With rev-vdW-DF2//r²SCAN+rVV10, we obtain for the reaction Cr(CH3COO)2* + CH3COOH(g) → Cr(CH3COO)3* + H* (on O) at a top Cr atom (originally bonded to 5 O) on (01-12)-oriented Cr2O3 with a clean surface (simulation cell with a 1.32 nm² cross-section parallel to the surface) (remark: not checked against measurements; a state may be metastable; the last uptake includes an O atom's return to its site) a ΔE_rxn for the ligand-uptake step of -2.06 eV.

Calculations on Zn interstitial at the As core of the vacancy-type Frank partial in GaAs [F-43m, #216] (partial with b = 1/3⟨111⟩ bounding a (111) stacking fault, ξ ∥ ⟨110⟩, lowest-energy core of those found, 1 defect per 16.0 Å of line length) with r2SCAN (remark: this method missed its lab check in Si) yield an E_b to the dislocation (E_b > 0 attractive), E_F − E_VBM = 0.09 eV of 1.94 eV and an E_b to the dislocation (E_b > 0 attractive), E_F − E_VBM = 0.85 eV of 2.67 eV.

With PBEsol, we obtain for randomly distributed Ti_Al substitutional defects in RhAl [Pm-3m, #221] (2.8 defects per 100 lattice sites, i.e. 6% of the Al sublattice) a typical nearest-neighbour Ti–Ti separation of 4.38 angstrom, a typical distance d(Ti–Al) to the closest Al atom of 2.97 angstrom, a typical distance d(Ti–Rh) to the closest Rh atom of 2.58 angstrom, a typical nearest-neighbour Al–Al separation of 2.97 angstrom, a typical distance d(Al–Rh) to the closest Rh atom of 2.57 angstrom and a typical nearest-neighbour Rh–Rh separation of 2.97 angstrom.

With r²SCAN with HSE06 band edges, we obtain for Ir on Sr's site in cubic SrTiO3 [Pm-3m] (remark: a further charge may be stable) an upper limit of the stable charge-state range of 5 e and a q_min (lowest stable charge state) of -1 e.

With PBEsol on r²SCAN geometries, we obtain for a single interstitial Pt atom in a-Ta39Al14N47 (relaxed from the largest voids, site-averaged) (remark: not checked against measurements; a learned potential made the glass; an estimate, as the glass settled further at some sites) a heat of solution relative to bulk Pt of -0.15 eV.

With HSE06 ΔSCF, we obtain for a Hf atom (bonded to 7 O at 1.97 to 2.82 Å and 1 Cl at 3.03 Å; bonded to the added Cl; 2.0 Å into the amorphous HfO2 from the interface) at a Ge dangling bond (backed by three Ge) with added Cl (charge 0; 0.2 Å into the amorphous HfO2 from the interface) in a stack of HfO2 on Ge(001) (remark: atoms' shifts narrowly missed their lab check; one small model of the interface; includes a wider rearrangement of the stack; the frozen core made Hf's shifts 21% too large in test molecules) a ΔBE(Hf 4f) vs. the interior mean of defect-free amorphous HfO2 of 0.61 eV.

With RPBE, we obtain for Mn at the coincidence-site interface formed by joining Mo(110) to Ti(0001) (solute coverage 1 atom per 1.05 nm², 15:14 coincidence cell, 0.4° rotation, Ti strained 1.4% and -0.6%) (remark: not checked against measurements; an idealized interface, with no sites tried inside the Ti; the partner has distorted) a lowest segregation energy, referenced to a substitutional site in bulk Mo (negative values favour segregation) of -1.26 eV.

Calculations on ScI3/Al(CH3)2Cl/H2 thermal ALD of Al3Sc (dosed in that order) on Al/Sc-terminated Al3Sc(111) (doses: 10 Pa for 2 s then 100 Pa for 10 s then 100 Pa for 10 s, with 5 s purges) with a mean-field microkinetic model on rev-vdW-DF2 (worse than guessing on published processes) (remark: this model missed its lab check; saturation is unsure, as dense layers rebuild the surface; no growth of Al3Sc, with solid C favoured; that may be false, as this functional puts deposition too far uphill; growth may be false, as a reactant would probably just condense) yield a net growth per cycle of aluminum at a deposition temperature of 100 °C of 0.00 atoms/nm² and a net growth per cycle of scandium at a deposition temperature of 100 °C of 0.00 atoms/nm².

Calculations on silicon-site beryllium in TiSi2 [Fddd, #70] (rich limits from the elemental reference phases or the onset of spontaneous vacancy formation, neglecting secondary compound phases) with r2SCAN (remark: not checked against measurements) yield a defect formation energy of dissolved Be, Ti-rich chemical potentials, bulk Be reference of 0.31 eV and a defect formation energy of dissolved Be, Si-rich chemical potentials, bulk Be reference of 1.10 eV.

Calculations on the reaction MoH2Cp2(g) + 13 O2(g) → Mo(s) + 10 CO2(g) + 6 H2O(g) with r²SCAN+rVV10//rev-vdW-DF2 (remark: this method missed its lab check, putting depositions too far uphill) yield a ΔE_elec of reaction of -54.51 eV, a Gibbs free energy change at 200 °C for gaseous reactants and products each at 1 bar of -55.14 eV, a Gibbs free energy change at 300 °C for gaseous reactants and products each at 1 bar of -55.39 eV and a Gibbs free energy change at 400 °C for gaseous reactants and products each at 1 bar of -55.63 eV.

With LC-ωPBE-D3(BJ)/SMD//B3LYP-D4, we obtain for the F⁻-induced scission of the Ga–O bond of Ga(OH)2(H2O)-OSi(OH)3 (a model cluster for Ga silicate) in water (microsolvated by 3 extra waters, 1 mol/L etchant, metal binds the entering ligand first) (remark: this method missed its lab check; the change with temperature is unreliable; the metal has fewer neighbors than in many solids, so may react far more easily than its film; the metal may hold too few waters; ωB97M-V's barriers on metals are below measured ones; forms with a further bridge, which can be much lower, were left out) a log10 of the per-bond transition state theory rate in s⁻¹ at 80 °C in 1 M etchant of 5.0.

With HSE06+D3(BJ)//r²SCAN+rVV10, we obtain for a 6-atom Mg cluster on bare β-Si3N4(0001) (unreacted with the surface) (remark: the same calculation in r2SCAN+rVV10 missed its lab check; an atom lies within the surface; the program warned about an electronic state; the surface is metastable, as it has a lower form; the flat form isn't level) an energy of the non-flat (heaped or upright) geometry referenced to the flat-lying geometry of 0.96 eV.

With PBEsol, we obtain for the band of the antisymmetric Si-Cl stretch of Cl bonded to Si (3 modes per cell) at the reacting site after the step O-H* + Si2Cl6 → O-Si(SiCl3)Cl2* + HCl (SiCl3 = trichlorosilyl) on a-InGaZnO4 with 6.9 surface OH sites per nm² (cell covering 1.2 square nanometres) (remark: one small patch, and a learned potential made the glass; the product may have lower forms) an average bond length for the stretching mode of 2.053 angstrom.

Calculations on ZrN [Fm-3m, #225] (under negative hydrostatic pressure) with r2SCAN (remark: past the first instability in r2SCAN) yield a d(Zr–N) of the most stretched bond at mean linear strain ε = 20% of 2.752 angstrom.

Calculations on the isolated neutral Re–Ir diatomic system (screened-to-unscreened ratio of the internuclear potential, for the lowest state found) with scalar-relativistic r²SCAN (remark: not checked against measurements; lacks spin-orbit coupling, which matters here) yield a Coulomb screening function at an internuclear distance of 1.1 Å of 0.00233, a Coulomb screening function at an internuclear distance of 1.2 Å of 0.00153, a Coulomb screening function at an internuclear distance of 1.3 Å of 0.000979, a Coulomb screening function at an internuclear distance of 1.4 Å of 0.000603, a Coulomb screening function at an internuclear distance of 1.5 Å of 0.000348 and a Coulomb screening function at an internuclear distance of 1.6 Å of 0.000177.

With rev-vdW-DF2, we obtain for an individual Fe atom on an uncovered InAs(110) substrate (remark: the same calculation in r2SCAN+rVV10 missed its lab check on metal adatoms; the adatom is metastable, as it's lower once it enters or rearranges the surface; it lies within the top layers, so is no ordinary adatom; functionals disagree on its spin) an adsorption energy relative to the free atom (negative = bound) of -2.669 eV.

Calculations on the bcc W Σ5 (310)[001] symmetrical tilt grain boundary containing Zn (substitutional at W site, 1.26 solute atoms/nm²) with PBEsol + Landauer transport (remark: the same calculation in r2SCAN missed its lab check on pure metals' clean boundaries; may not be converged) yield a RA_doped − RA_clean of 0.16 fΩ m², an ASR (area-specific resistance) of 1.19 fΩ m², a mean electron reflectance of 53.1 % and a Landauer–Büttiker conductance per unit area of 0.4463 ×10¹⁵ S/m².

Calculations on F on O's site next to Ti on Hf's site in monoclinic HfO2 [P21/c] (charge 0, spin 1/2, on the O site with 3 Hf at a mean 2.08 Å, about C1 symmetry, nucleus: Hf with 7 O at 2.06 to 2.26 Å, 3.33 Å from the atom with the most spin) with PBEsol on HSE06 geometries (remark: hardly checked against measurements for such a metal; the isotropic part lacks core polarization) yield an isotropic hyperfine coupling constant of ¹⁷⁷Hf of 13.1 MHz and a dipolar ¹⁷⁷Hf hyperfine coupling constant T (A∥ = a_iso + 2T) of 0.24 MHz.

Calculations on outward diffusion of H at the Sc-terminated ScSi(010) surface (axes c < a < b, the most weakly bound atom of an adsorbed layer of 10.3 H atoms/nm² (6 per cell), with the others left on the surface, from its most stable site up to 2.15 Å deep to that on the surface, no tunneling) with RPBE + harmonic transition-state theory on rescaled rev-vdW-DF2 geometries and vibrations (remark: not checked against measurements) yield a decadic logarithm of the 200 °C rate coefficient in s⁻¹ of 8.8, a decadic logarithm of the 300 °C rate coefficient in s⁻¹ of 9.6 and a decadic logarithm of the 400 °C rate coefficient in s⁻¹ of 10.1.

With r2SCAN, we obtain for Cu substituting for Al at the coincidence interface of NiAl(110) with bcc Ta(110) (substituting on the most compressed Al site, one solute atom per 0.70 nm², matched at 2:3 surface cells, rotated by 0°, Ta strained by 0.1% and 0.1%) (remark: not checked against measurements; an idealized interface, with no sites tried inside the Ta) an impurity segregation energy with respect to a substitutional lattice site in bulk NiAl (negative if bound) of 0.05 eV.

With r²SCAN+rVV10, we obtain for the etch step (*Ge)2(*GeH)Ge(OCH3) + HCl(g) → (*Ge)2GeCl(OCH3) + *GeH2 (HCl breaking the Ge-Ge dimer bond) on H/Ge(100)-(2×1) with H-Ge-Ge-H dimers (computational cell spanning 1.28 nm² in the surface plane) (remark: this method missed its lab check on barriers) a relative TS energy (separated reactants = 0) of 1.00 eV and an E_a,rev of 1.68 eV.

With PBEsol, we obtain for randomly placed Cu atoms on W sites in WC [P-6m2] (2.9 per 100 lattice sites, or 6% of the W sites) a shortest Cu–Cu distance of 4.02 angstrom, a minimum interatomic distance r_min for Cu-W pairs of 2.74 angstrom, a minimum interatomic distance r_min for Cu-C pairs of 2.12 angstrom, a shortest W–W distance of 2.80 angstrom, a minimum interatomic distance r_min for W-C pairs of 2.11 angstrom and a shortest C–C distance of 2.65 angstrom.

Calculations on the Si vacancy at the C core of the Lomer dislocation in SiC [F-43m, #216] (Burgers vector 1/2⟨110⟩, line along ⟨110⟩, glide plane (001), core structure: 5/7 ring, one defect per 12.3 Å of line) with r2SCAN (remark: this method missed its lab check in Si; the crystal between the cell's cores is strongly sheared; a neighbour fills the vacancy at the core or in the bulk) yield an E_b to the dislocation (E_b > 0 attractive), E_F − E_VBM = 0.34 eV of 2.36 eV and an E_b to the dislocation (E_b > 0 attractive), E_F − E_VBM = 1.66 eV of 3.39 eV.

With r²SCAN on HSE06 geometries, we obtain for zirconium-site calcium in monoclinic ZrO2 [P2_1/c, #14] (charge -1, spin 1/2, about C1 symmetry, nucleus: Zr with 7 O at 2.04 to 2.24 Å, 2.12 Å from the atom with the most spin) (remark: this charge is never the stable one; the isotropic part is numerically unsure by about 3 MHz; the isotropic part lacks core polarization; in a test radical the isotropic part was over 25% off the all-electron value) a ⁹¹Zr isotropic hyperfine coupling constant of 11.5 MHz.

With r2SCAN, we obtain for oxygen-site carbon paired with a missing oxygen atom in monoclinic Ga2O3 (O sites: CN = 4 to Ga, d_avg = 2.01 Å, and CN = 3 to Ga, d_avg = 1.87 Å, M = 0 μB (q = +2), 1 μB (q = +1), metastable at q = +1) (remark: one charge is never the lowest (negative U); one vibration describes it poorly; the host also self-traps holes; such barriers missed their lab check, and real ones can be far lower) a classical hole trapping barrier from configuration-coordinate potential energy curves, defect charge +1 before capture of 0.06 eV.

With TASK on r²SCAN geometries, we obtain for GaAs:Al (F-43m, N_Al = 6.9×10²⁰ cm⁻³, 3.12% of Ga sites) (periodic dopants in the neutral charge state, lattice vectors of the r2SCAN-relaxed undoped host, spin-orbit effects omitted) (remark: not checked against measurements) a doping-induced valence band edge shift (aligned at the host cores) of -0.019 eV, an unfolded weight at the valence band edge E_v of 100 %, an Al-projected weight of the valence-band edge of 0.4 %, a shift of the conduction band minimum on doping, referenced to the host atomic cores of 0.028 eV, an unfolded spectral weight of the conduction band minimum of 97 % and an Al contribution to the conduction band minimum of 0.3 %.

With RPBE, we obtain for the BCC V (110)/HCP Ru (0001) heterostructure (bottom → top, ε_max = 2.5%, close-packed rows ∥) (remark: the same calculation in r2SCAN missed its lab check; an idealized interface) a work of adhesion between lower V and upper Ru of 4.95 J/m^2.

With HSE06, we obtain for an O vacancy with added NH near the interface of nitrided SiO2 on the polar faces of 4H-SiC (0.9 Å past interface 1 into nitrided amorphous SiO2 on the 4H-SiC(0001) Si face) (remark: one site in one model; a metastable level; the passivant doesn't stay bonded at the defect; includes a wider rearrangement of the stack; its rebonding leaves an atom further out short of a bond; this method missed its lab check) an ε(+2/+1) − E_VBM, 4H-SiC of 1.01 eV and an ε(+1/0) − E_VBM, 4H-SiC of 0.77 eV.

Calculations on an O vacancy near the interface between amorphous Al2O3 and monolayer WSe2, Al2O3 on top (4.9 Å deep in the a-Al2O3 layer measured from interface 2, bonded to 3 Al) with r²SCAN+rVV10 (remark: one site in one model; shallow levels aren't counted; a lower structure may be missing) yield a q_stable at E_F = E_V(monolayer WSe2) of 2 e and a lowest-energy charge state when the Fermi level is at the conduction band edge of the WSe2 monolayer of 0.00 e.

Calculations on CH3NCCH2 adsorbed on Al-terminated Ni2Al3(10-11) with RPBE//rev-vdW-DF2 (remark: the same calculation in rev-vdW-DF2 missed its lab check on binding energies) yield an adsorption Gibbs free energy ΔG_ads(T, p) at T = 200 °C and p = 10 Pa, harmonic approximation of -0.85 eV, an adsorption Gibbs free energy ΔG_ads(T, p) at T = 300 °C and p = 10 Pa, harmonic approximation of -0.55 eV and an adsorption Gibbs free energy ΔG_ads(T, p) at T = 400 °C and p = 10 Pa, harmonic approximation of -0.25 eV.

Calculations on the etch step (*O)SiF3 + Cl2(g) → *OCl + SiClF3(g) (Cl2 breaking the last Si-O back bond; once the site has reacted with 3 HF) on dehydroxylated α-quartz SiO2(0001) with siloxane bridges (computational cell spanning 1.44 nm² in the surface plane) with r²SCAN+rVV10 (remark: so low a frequency is only rough) yield a lower limit of the transition-state imaginary vibrational frequency of 79 cm-1.

Calculations on 4-layer GaS with AbbA CaaC AbbA BaaB stacking (bottom-up stacking notation, uppercase anions) with r²SCAN+rVV10 yield a separation of the closest atomic planes of layers 1 and 2 (numbered bottom to top) of 3.186 angstrom, a separation of the closest atomic planes of layers 2 and 3 (numbered bottom to top) of 3.181 angstrom and a separation of the closest atomic planes of layers 3 and 4 (numbered bottom to top) of 3.208 angstrom.